Th₂Te₄O₁₁Cl₂ [P-1, No. 2] | r2SCAN+rVV10 | lowest Γ-point optical vibrational wavenumber 40 cm⁻¹ | frequency of the highest optical mode at the Γ point (LO–TO splitting included) 885 cm⁻¹ | minimum principal static dielectric constant εs,min 9.04
FeMoP₂ [P6₃/mmc, No. 194] | r²SCAN | volume per atom 13.4 Å³ per atom
CaLu2Te4 [P2/m] | HSE | calculated energy band gap 1.22 eV
ZnLi₂F₄ [Cmmm, No. 65] | rev-vdW-DF2 | net magnetic moment μ 0.00 μB/atom
ZnRb₂F₆ [Fm-3m, No. 225] | PBEsol, harmonic | PBEsol frequency of the lowest zone-center optical mode (imaginary given as negative) 74 cm⁻¹ | highest Γ-point phonon frequency without LO-TO splitting (PBEsol) 489 cm⁻¹ | min ωph(q) over cell-doubling q (PBEsol, < 0 if imaginary) 37 cm⁻¹ | largest imaginary phonon frequency from PBEsol (shown as negative, 0 if none) 0 cm⁻¹ | upper edge of the PBEsol phonon spectrum 496 cm⁻¹ | mean vibrational frequency calculated with the PBEsol functional 200 cm⁻¹
ZrCs₂O₃ [Cmcm, No. 63] | r2SCAN+rVV10 | mh* along the heaviest direction 10.35 mₑ | energy separation between the highest and second-highest valence bands at the VBM k-point 0.10 eV | closest approach in energy of the next band to the lowest conduction band in the vicinity of the CBM 0.53 eV | minimum splitting between the top two valence bands near the VBM 0.00 eV | energy separation between the CBM and the opposite-spin conduction band edge 0.00 eV | magnitude of the exchange splitting of the valence band edge 0.00 eV
AcBr2Cl [Cmcm] | r2SCAN+rVV10 | calculated smallest direct gap 4.32 eV
Sn₃Ca₂Te₅ [I4/mmm, No. 139] | HSE | calculated smallest direct gap 0.77 eV
Cs2Sn3S6 [C2/m], gap: HSE06, wavelength: 490, thickness: 500 | r2SCAN with independent particles and HSE06's gap | spread in the absorption edge across light polarizations 0.08 eV | absorption coefficient at 490 nm 0.00 per μm | maximum theoretical power conversion efficiency (PCE) of a solar absorber layer 500 nm thick 20.2 % | electronic contribution to the relative permittivity at the independent-particle level 6.76
MgGe2Sb2S2 [P-3m1] | r2SCAN+rVV10 | volume per atom 25.8 Å³ per atom
FeGeS [P21/c] | r²SCAN | high-frequency dielectric constant ε∞ 21.14 | lowest optical phonon frequency 120 cm⁻¹ | frequency of the highest optical mode at the Γ point (LO–TO splitting included) 427 cm⁻¹ | maximum principal refractive index n_max 4.82 | ⟨Z*⟩(Fe) -5.26 e
Hg₃K₂Se [P-62m, No. 189] | r²SCAN | calculated smallest direct gap 1.10 eV